B2PN (P-4m2)
functional: PBE
energy of mixing from BP and BN in the F-43m structure: 528.7 meV/atom